| crystal | space group | functional | resistivity ρ at 300 K [micro-ohm cm] |
|---|---|---|---|
| WRu₃ | Pmmn | r2SCAN | 27.2 |
| CaScPt₂Al | I4̄m2 | r2SCAN | 22.3 |